Crystal  Space group  Method  Heat of formation [eV per atom]
Ti4CdSiC2  P-6m2, no. 187  r2SCAN+SOC  -0.78